compound  symmetry  case  method  remark  calculated band gap [eV]
CoCuNi4W2  P4/mmm  -  DFT-PBEsol  -  0.0
WCo2Ni  I-4m2  (100) surface, 7.1 Å film  PBEsol+DMFT  -  0.0
Ag3Te2  P-421m  (001)-oriented surface, 10.2-Å-thick slab  AM05  -  0.0
PbSr2  Pnma  -  HISS  -  0.3
Nb3Pt2Ti4  P-3m1  -  DFT-r2SCAN  -  0.0
CaAs2  Pnma  (001) surface, 5.2 Å film  r²SCAN+D3(BJ)+SOC  -  0.0
Al3CoNb2  P63/mmc  (10-10)-oriented surface, 8.9-Å-thick slab  DFT-HSE06  -  0.0
F6MoZn  R-3  (11-20)-oriented surface, 13.0-Å-thick slab  GAM  doubtful: the gap is so narrow that the bands may be crossed or inverted  0.0
Ni3In4  C2/m  (110) surface, 11.6 Å film  HISS  -  0.0
AsCuSe2  Pnma  two-dimensional crystal, 2 ML  HSE12s+SOC  -  0.6
AlAsCaO  P63mc  -  DFT (LDA)  -  2.1
H2Rb2Te  C2/c  (010)-oriented surface, 8.9-Å-thick slab  DFT-r2SCAN  -  2.7